Computed values

1. AlH(N(CH3)3) adsorbed on Al-terminated Al3Ta(110): r²SCAN+rVV10//rev-vdW-DF2 (remark: the same calculation in rev-vdW-DF2 missed its lab check) formation energy (against Al(s), CH4(g), NH3(g) and H2(g)) 2.06 eV
2. interstitial H near the interface of orthorhombic Hf0.5Zr0.5O2(100) on amorphous SiO2, 2.7 Å into the amorphous SiO2 from interface 2, bonded to 1 O at charge +1, bonded to 1 Si + 1 Zr at charge -1, Fermi level at the VBM of orthorhombic Hf0.5Zr0.5O2, against H2 molecules: HSE06 (remark: one site in one model; not checked against measurements) formation energy (charge +1) -4.27 eV, formation energy (charge 0) 2.27 eV
3. interstitial F in amorphous In-Zn oxide (In:Zn = 2:1), at a site where it rests at charge -1 as a fluoride ion, with F bonded to In at 2.19 Å, In at 2.22 Å, Fermi level at the conduction band minimum, against ½F2: HSE06 (relaxed in HSE06) (remark: a learned potential made the glass; not checked against measurements; one site in one model; the glass itself moved as HSE06 relaxed it) formation energy (charge -1) -2.65 eV
4. CCHCCCH(C)O on the (10-15) surface of ruthenium: rev-vdW-DF2 (remark: this method missed its lab check) formation energy (against CH4(g), H2O(g) and H2(g)) 6.64 eV